Calculated properties

Compound & Symmetry & System & Method & Remark & Result \\
\hline
Nb$_5$Se$_4$ & I4/m & platinum atom occupying a niobium lattice site (12-fold site), 20% Pt substitution & AM05 & - & density of states within about 0.4 eV of the Fermi level 0.578 states/eV per atom \\
Sn$_6$Si$_5$C & Cm & - & MS-PBEl & - & density of states within about 0.4 eV of the Fermi level 0.110 states/eV per atom \\
Cu$_6$Ba$_2$P$_3$ & P$\bar{6}$2m & - & HSE06 & - & density of states within about 0.4 eV of the Fermi level 0.134 states/eV per atom \\
CmO$_2$ & Fm$\bar{3}$m & nitrogen atom occupying an oxygen lattice site, 1/16 substitution & PBEsol & doubtful & density of states within about 0.4 eV of the Fermi level 0.608 states/eV per atom; spin polarisation near the Fermi level 100 % \\
Cu$_2$MgO$_3$ & Pmmn & carbon atom occupying an oxygen lattice site (5-fold site), 8.33% C substitution & PBEsol & - & density of states within about 0.4 eV of the Fermi level 0.308 states/eV per atom \\
B2 GaRh & - & - & PBEsol & - & density of states within about 0.4 eV of the Fermi level 0.449 states/eV per atom \\
Ti3Nb2CN4 & I4mm & neutral C vacancy, 50-atom cell & HISS & - & density of states within about 0.4 eV of the Fermi level 0.313 states/eV per atom \\
SrRhAuGa2 & P4/nmm & neutral Rh-on-Au antisite, 30-atom cell & r2SCAN+SOC & - & density of states within about 0.4 eV of the Fermi level 0.389 states/eV per atom \\
FeSi-type AlPt & - & manganese atom occupying a platinum lattice site, 1/16 substitution & PBEsol & - & density of states within about 0.4 eV of the Fermi level 0.240 states/eV per atom; spin polarisation near the Fermi level -39.88 %; net spin moment of the cell 3.675 μB; largest spin moment on one atom 3.226 μB \\
AlFeRuMn & R3m & - & PBEsol & - & density of states within about 0.4 eV of the Fermi level 0.604 states/eV per atom; largest spin moment on one atom 2.310 μB \\
Sn5Se6 & C2/m & - & PBEsol & - & density of states within about 0.4 eV of the Fermi level 0.410 states/eV per atom \\
L12 Pt$_3$Cr & - & niobium atom occupying a chromium lattice site, 1/8 substitution & r2SCAN-L & - & density of states within about 0.4 eV of the Fermi level 1.041 states/eV per atom; spin polarisation near the Fermi level 49.75 %; largest spin moment on one atom 3.104 μB \\